Calculated properties

Crystal  Space group  Theory  Formation energy per atom [eV atom⁻¹]
LuCd₂  P6/mmm, #191  r²SCAN  -0.29